Simulation summary

Task: estimate the r²SCAN result for In2WO3 (P-1).
Answer: ρ_calc 7.87 g/cm3, cohesive energy 5.09 eV per atom and electronic density of states at the Fermi level N(E_F) 0.06 per eV per atom